Computed values

CuPd₂Sn (Fm3̄m) by HSE -> volume 15.5 Å³/atom